Computed values

crystal  space group  method  remark  result
amorphous SiO₂/HfO₂ stack with an oxide layer whose cations are 50% boron and 50% europium  -  DFT-r2SCAN  a learned potential made the glass  gate threshold voltage shift -0.310 V; added thickness 2.42 Å; ΔE per cation vs. crystalline oxide -0.129 eV
orthorhombic Sr₂PdO₃(001) with an orthorhombic molybdenum trioxide (100) overlayer  -  r2SCAN+rVV10  -  work of separation (WoS) 0.778 J m⁻²; shortest interatomic distance across the interface 2.58 Å; interfacial dipole shift 3.29 eV
orthorhombic YCuS₂(001) with a L21 Co₂FeAl(111) overlayer  -  r2SCAN+rVV10  this method failed a lab check: work of separation  work of separation (WoS) 1.92 J m⁻²
Sc₃AlO₆  R-3  DFT-r2SCAN  -  total magnetic moment per atom 0.00 μB per atom